[ωB97M-V/SMD//B3LYP-D4 with no outer waters] [Y(NO3)(H2O)7]²⁺ complex in water, capped square antiprismatic, singlet, ligand bound by 2 O; ligand, in any protonation state: nitrate: lowest Wiberg bond order from Y to the ligand's O = 0.23, highest Wiberg bond order from Y to the ligand's O = 0.28, lowest Wiberg bond order from Y to water = 0.28, highest Wiberg bond order from Y to water = 0.32